Calculated properties

monoclinic Zr6Co2N(0 0 1) surface in P21/c, ISPIN = 1 by r2SCAN meta-GGA => WF 3.26 eV
orthorhombic K2Zr2O5 in Pnna by r2SCAN meta-GGA => bulk modulus B0 89 GPa